First-principles data

Compound & Space group & System & Functional & Remark & Maximum zone-center phonon frequency (no LO-TO splitting) [cm^-1] \\
\hline
Hf$_3$GeO$_8$ & Immm, No. 71 & - & DFT-r2SCAN & without LO-TO splitting & 823 \\
LaSbO3 & R3m & - & DFT-r2SCAN & without LO-TO splitting & 682 \\
In3Ga2P3As2 & Imm2 & +1% biaxial strain in the (001) plane & MACE-MPA-0+D3(BJ) (machine-learned potential) & without LO-TO splitting & 335 \\
SnGe$_3$C$_2$ & P3m1, No. 156 & P = 5 GPa & DFT-PBEsol & without LO-TO splitting & 667 \\
RuGe & P6/mmm, No. 191 & lattice parameters set to FeGe values & DFT-HSE06 & without LO-TO splitting & 374 \\
Na$_2$LiRhH$_6$ & P$\bar{3}$m1, No. 164 & biaxially strained by +0.8% in the (0001) plane & AM05 & without LO-TO splitting & 1897 \\
V$_4$Cr & R$\bar{3}$m, No. 166 & P = 12 GPa & DFT-r2SCAN & without LO-TO splitting & 306 \\
LiBiSSe & R3m, No. 160 & - & DFT-PBEsol & without LO-TO splitting & 252 \\
GaAl$_2$P$_3$ & Cmc2$_1$, No. 36 & - & DFT-PBEsol & without LO-TO splitting & 441 \\
V4GeSiN2 & P-6m2 & - & PET-OMAD-S (machine-learned potential) & without LO-TO splitting & 616 \\
CrB-type scandium monosilicide & - & uniaxial ε_[010] = -3%, ε$_⊥$ = 0 & DFT-PBEsol & without LO-TO splitting & 418 \\
BaHfBi$_2$ & R$\bar{3}$m, No. 166 & biaxially strained by +2% in the (0001) plane & PET-OMat-S (machine-learned potential) & without LO-TO splitting & 117 \\
Pt2Mo-type MoNi$_2$ & Immm, No. 71 & biaxially strained by -1.5% in the (001) plane & DFT-HSE06 & without LO-TO splitting & 278 \\
AlSbO4 & Cmcm & - & DFT-r2SCAN & without LO-TO splitting & 855 \\
Ni3Sn-type Ni$_3$In & - & - & DFT-HSE06 & doubtful; without LO-TO splitting & 339 \\
Ga$_2$Al$_2$AsSb$_3$ & R3m, No. 160 & - & DFT-r2SCAN & without LO-TO splitting & 358 \\